Simulation summary

MgZr2N3 (Pnma), (001) surface, 4.8 Å film by hybrid DFT (HSE06) → calculated energy band gap 0.00 eV